DFT results

r2SCAN with HSE06 band edges predicts that a lead-site vacancy in PbNaB5O9 in P21/c has an E_ZPL (electron capture, initial charge -1) of 3.09 eV, a lattice reorganization energy λ (e⁻ capture, initial q = -1) of 1.55 eV, an average vibrational quantum for electron capture by a centre of charge -1 of 107 meV, a classical barrier for electron capture by multiphonon emission at a center of charge -1 of 0.38 eV, a luminescence band maximum for radiative capture of an electron by the defect with charge -1 of 1.54 eV and a free-to-bound emission linewidth at 300 K (electron capture in charge state -1) of 0.97 eV. DFT (r2SCAN) gives a (001)-oriented surface of InPdSr in Pnma (top layer In, then Pd) an electron work function of 3.58 eV.